Calculated properties

Within r2SCAN+D3(BJ), the (001) face of Sn3GaSc2 (I4_1/amd, No. 141) (film 22.6 angstroms in thickness) is found to have a work function of 4.07 eV.
Within DFT (PBEsol), Al2V5 (C2/m, No. 12) is found to have an atomic volume of 13.6 Å³ per atom.
Within PET-OMat-S (machine-learned potential), the (101) face of La2MgN2 (I4/mmm, No. 139) (film 10.8 angstroms in thickness) is found to have a specific surface energy of 0.85 J/m2.
A substitutional chlorine impurity at the oxygen site (3-fold site) in Nb2Ti2SrO6 (Cmmm, No. 65) (1 in every 18 substituted) was studied in r2SCAN meta-GGA (remark: doubtful: it includes the strain energy of another functional's geometry), where its ΔE_sub equals 3.18 eV.
Within r2SCAN meta-GGA, the (11-20) face of GaZr4PN2 (P-6m2, No. 187) (film 5.0 angstroms in thickness) is found to have a work function of 3.46 eV.
Within HSE12s, a substitutional aluminum impurity at the carbon site (site 1 of 3) in Cu2C3S3 (P-1, No. 2) (1 in every 12 substituted) is found to have a DOS within ~0.4 eV of EF of 0.177 states/eV per atom.
A substitutional cadmium impurity at the vanadium site in V2SiO5 (I4_1/amd, No. 141) (1 in every 8 substituted) was studied in HSE06 hybrid DFT, where its theoretical widest DOS gap near the Fermi level EF equals 1.351 eV, its theoretical gap between the highest occupied and lowest unoccupied levels equals 1.351 eV, its total spin magnetic moment of the cell equals 13 Bohr magnetons and its largest local magnetic moment (spin contribution) equals 1.725 Bohr magnetons.
Within r2SCAN meta-GGA, a (100) slab of Zn2Ag2La (≈8-Å-thick layer with the outermost Ag substituted by Hg, indices in the ordered crystal's lattice basis) (remark: doubtful) is found to have a DOS within ~0.2 eV of EF of 0.652 states/eV per atom.
Rh9Ta2Pu (P-3m1, No. 164) was studied in r2SCAN meta-GGA, where its DOS within ~0.4 eV of EF equals 0.728 states/eV per atom, its degree of spin polarisation around EF equals 11.05 % and its largest local magnetic moment (spin contribution) equals 3.964 Bohr magnetons.
Within DFT (PBEsol), Sn2InAg (P4/mmm, No. 123) is found to have an atomic volume of 23.6 Å³ per atom.
ZnMgSr4Sb3As (Cm, No. 8) was studied in MACE-MPA-0+D3(BJ) (machine-learned potential), where its atomic volume equals 30.5 Å³ per atom.
The (001) face of Cu3Ni (Pmmn, No. 59) (film 8.6 angstroms in thickness) was studied in r2SCAN+rVV10, where its work function equals 4.96 eV.